Sb2Se2ICl [C2/m] was studied in vdW-DF-cx (remark: doubtful: it includes the strain energy of another functional's geometry), where its energy of mixing from SbSeCl and SbSeI in the R-3m structure equals 0.579 meV/atom.